DFT results

| Formula | Space group | Case | Functional | Remark | Result |
|---|---|---|---|---|---|
| GaN(112̄0) clean surface | - | neutral P atom on N's site, 1.14 nm² surface cell | rev-vdW-DF2//r2SCAN+rVV10 | r2SCAN+rVV10 missed its lab check | ΔE_seg, 5th atomic layer → surface layer (< 0 if favourable) -2.53 eV; E_seg from atomic layer 5 to atomic layer 2 (negative if favourable) -0.39 eV; segregation energy, E(atomic layer 3) − E(atomic layer 5) -0.23 eV; ΔE_seg from layer 5 to layer 4 (negative values favour segregation) -0.06 eV |
| AlN | - | complex formed by a boron atom occupying an aluminum lattice site and a scandium atom occupying an aluminum lattice site, charge +1, spin 1/2, about Cs symmetry, nucleus: N with 1 B at 1.48 Å, 2 Al at 1.93 Å and 1 Sc at 2.12 Å, 3.25 Å from the atom with the most spin | DD-PBE0 on HSE06 geometries | - | isotropic ¹⁴N hfcc 1.42 MHz; nitrogen-14 anisotropic hyperfine parameter (A∥ − a)/2 1.32 MHz; ¹⁴N nuclear quadrupole coupling constant 1.06 MHz; net spin within the atom's Voronoi cell 0.022 electrons |
| gaseous Mn(EtCp)(OH)⁺ | - | cation of: (ethylcyclopentadienyl)(hydroxo)manganese | ωB97M-V//ωB97X-D3(BJ) | - | ground-state 2S + 1 value 5 |
| a Ga dangling bond (backed by two As and one O) with Si in place of the Ga near the interface of Al2O3 on Ga-terminated GaAs(001) | - | 0.5 Å into the GaAs from interface 2, the lower cation-terminated (001) face of GaAs against Al2O3 | HSE06 | one site in one model; this method missed its lab check | isotropic Si-29 hyperfine coupling constant of the atom with the largest spin density, charge state +1 -588.0 MHz |
| clean (100) facet of TiN | - | ordered monolayer of the alcohol C18H38O (R-OH → RO* + ½ H2, R = octadecyl), grafting density 3.74 molecules/nm², 1 per simulation cell | r2SCAN+rVV10 on rev-vdW-DF2 geometries | not checked against measurements | SAM formation energy per molecule vs the unfunctionalized surface and gas-phase precursor (negative if exothermic) -2.95 eV; work function of the bare surface 2.80 eV |
| (001)-oriented fluorinated monoclinic ZrO₂ with 7.5 bridging F per nm² | - | recoil ejection of Zr from the surface, kick along the outward normal to the Zr atom, which has 4 Zr-O and 2 Zr-F bonds to the surface and lies 1.14 Å below the highest atom, 1.07 nm² cell at 0 K, one trajectory after a recoil of 13.94 eV, the departing fragment being the kicked atoms with any ligands that hung on them, less any that have broken away | r2SCAN molecular dynamics | - | restoring force acting on the outgoing fragment, t = 9.81 fs 6.29 eV/Å; restoring force acting on the outgoing fragment, t = 21.28 fs 4.84 eV/Å; restoring force acting on the outgoing fragment, t = 34.53 fs 4.74 eV/Å; restoring force acting on the outgoing fragment, t = 47.63 fs 3.53 eV/Å; restoring force acting on the outgoing fragment, t = 68.25 fs 5.28 eV/Å; restoring force acting on the outgoing fragment, t = 98.56 fs 1.17 eV/Å |
| cyclo[C(CH₂)CHCHCHCH] on D0₂₃ ZrAl₃(110) with Al termination | - | - | detailed balance with unit sticking on optB88-vdW//rev-vdW-DF2 | the same calculation in rev-vdW-DF2 missed its lab check on binding energies | log10(k_des/s⁻¹) at 200 °C -3.3; log10(k_des/s⁻¹) at 300 °C 0.2; log10(k_des/s⁻¹) at 400 °C 2.7 |
| a single In adatom at a close-packed step of Mo(110) | - | - | transition-state theory on RPBE with r2SCAN+rVV10's prefactor | the same calculation in r2SCAN+rVV10 missed its lab check on barriers | hopping rate per path along the step edge, at its foot, at 25 °C 2.6e+08 s⁻¹; hopping rate per path along the step edge, at its foot, at 100 °C 1.6e+09 s⁻¹; hopping rate per path along the step edge, at its foot, at 250 °C 1.2e+10 s⁻¹; hopping rate per path along the step edge, at its foot, at 400 °C 3.6e+10 s⁻¹ |
| Pd₂Al₃ | P3̄m1, No. 164 | freestanding (101̄0) thin film (t = 3 nm), 25 atomic layers thick, Al-terminated top and bottom, current in the [12̄10] direction at 300 K | PBEsol on rescaled r2SCAN geometries | not checked against measurements | ballistic electrical conductance per unit transverse length 18.5 G₀/nm; ballistic conductance per unit area 0.480 ×10¹⁵ S/m²; bulk-normalized ballistic conductance per area 0.861; conductivity relative to bulk at the same constant relaxation time 0.727 |
| an interstitial O2 molecule in amorphous In-Zn oxide (In:Zn = 1:2) | - | mean over sites beside voids, Fermi level at the conduction band minimum, against O2 gas | r2SCAN | a learned potential made the glass; not checked against measurements, and a related check on crystals missed; without dispersion | E^f (q = 0) 0.93 eV |
| hydroxylated monoclinic HfO2(-111), with 2.3 terminal OH and 2.3 bridging OH per nm² | - | reaction OH* + H2O2 → OOH* + H2O (surface group's replacement), 1.31 nm² cell | r2SCAN+rVV10 | the reference surface relaxed to a lower form; the surface rearranged as it relaxed | change in outward dipole moment per cell from the pre-reaction to the post-reaction surface (any gaseous product removed) 0.05 e Å |
| MgO | Fm-3m | Hg on Mg's site, net spin 0 μB at charge 0 and 1 μB at charge -1 | HSE06 | - | ΔQ (0/-1) 1.20 amu^½ Å; maximum atomic displacement between charge states 0 and -1 0.10 Å |
| reactant complex of the gas-phase reaction Ru(cymene) + Si(OH)3(Si(OH)3) → Ru(Si(OH)3)2(cymene) | - | triplet; second reactant: a molecular model of an oxygen vacancy, which is an Si-Si bond; surface modeled: silica; cymene: p-cymene | r2SCAN-D4//ωB97X-D3(BJ) (ωB97X-V for some structures) | not checked against measurements | H − H(separated reactants) at 298 K -106.5 kJ mol⁻¹ |
| gas-phase protolysis Pt(CH3O)(CH3)2Cp + CH3OH → Pt(CH3O)2(CH3)Cp + CH4 | - | - | r2SCAN-D4//ωB97X-D3(BJ) | the same calculation in ωB97M-V missed its lab check on transition metals' reaction enthalpies | enthalpy of reaction at 298 K 15.5 kJ mol⁻¹ |
| Nb | Im-3m | Cd migration by the vacancy mechanism, on Nb's site, paired with a vacancy of Nb | r2SCAN | - | Bader charge of Cd in the lowest-energy configuration -0.90 e; magnetic moment of Cd in the lowest-energy state 0 μ_B; ground-state relaxation volume -5.9 Å^3; minimum Cd-Nb distance in the ground state 2.92 Å |
| 4H-SiC | P63mc | Al on Si's site next to a vacancy of Si, on the hexagonal site of Si and the quasi-cubic site of Si, net spin 1 μB at charge 0 and 2 μB at charge -1, in a metastable form at charge 0 | r2SCAN | the same atoms are lower as another defect; may be a broken-symmetry spin state; the spin is unsure; the pair isn't bound at some charges; such values missed their lab check | emission FWHM at 0 K for electron capture in charge state 0 0.30 eV |